Crystal, Symmetry, System, Functional, Remark, Result
ordered GaSe₀.₇₅S₀.₂₅, Cm, "Cm configuration, 44% heteroatomic pairs", PBEsol+D3(BJ), doubtful: it includes the strain energy of another functional's geometry, formation energy per atom -0.55 eV/atom
CeFeGa₂, Cmcm, -, HSE12s, doubtful: it relaxed to a cell whose proportions differ from the given one's by over 8%, average DOS within approximately ±0.2 eV of the Fermi level 0.490 states/eV per atom
V₇Ir, Im3̄m, -, PET-OMAD-S (machine-learned potential), -, bulk modulus 204 GPa
LuCr2AlO6, R3, -, DFT (r2SCAN), -, formation energy per atom -2.94 eV/atom
ordered Mo₀.₇₅W₀.₂₅Te₂, Imm2, "-2.4% [100] uniaxial strain, lateral dimensions fixed", DFT (LDA), -, "theoretical direct gap Eg,dir 0.875 eV"
D019 Fe₃Ga, -, under biaxial strain of +3% in the (0001) plane, CHGNet 0.3.0 (machine-learned potential), -, energy relative to the unstrained structure 9.664 meV/atom; average in-plane stress (tensile positive) 4.010 GPa
BeCd₃S₄, I4̄2m, uniaxial strain ∥ [110]: -1%, AM05, -, hole effective mass mh* harmonically averaged over directions 0.397 m₀
Sc4RuCo2Zn, R-3m, -, MACE-MPA-0 (machine-learned potential), -, c44 60.01 GPa; ν (Hill average) 0.294; longitudinal wave speed cL in a polycrystal 5.492 km s⁻¹; transverse wave speed cT in a polycrystalline solid 2.966 km s⁻¹; Debye characteristic temperature from elastic data 387.8 K